Task: estimate the DFT-PBEsol result for WGe (P2_13).
Answer: density 14.01 g/cm3, average nearest-neighbor distance ⟨d_NN⟩ 2.489 angstrom, cell parameter a 4.955 angstrom and mean W-site bond distance (CN = 13) 2.835 angstrom

Q: What does rev-vdW-DF2 give for rock-salt GeS (Fm-3m)?
A: The density is 4.391 g/cm3, the average nearest-neighbor distance ⟨d_NN⟩ is 2.705 angstrom, the cell parameter a is 5.410 angstrom and the smallest separation between any germanium atom and another atom is 2.705 angstrom.
In experiments on GeS (amorphous), the density is 3.31 g/cm³.

Q: What does DFT-PBEsol give for spinel MnTi2O4 (ε_[110] = +1%, uniaxial)?
A: The density is 4.693 g/cm3, the average nearest-neighbor distance ⟨d_NN⟩ is 1.994 angstrom, the distance from manganese to the closest atom in its first coordination shell is 1.976 angstrom, the longest Mn–neighbour distance in the first coordination sphere is 1.977 angstrom and the average transverse strain is -0.377 %.
In experiments on unstrained MnTi2O4 (spinel, Fd-3m), the density is 4.37 g/cm³ (pycnometry).

Task: estimate the DFT-PBE result for CuCo7 (P4/mmm).
Answer: density 8.901 g/cm3, average nearest-neighbor distance ⟨d_NN⟩ 2.479 angstrom, cell parameter a 2.499 angstrom, cell parameter along the c axis 14.22 angstrom and mean Cu-site bond distance (CN = 12) 2.547 angstrom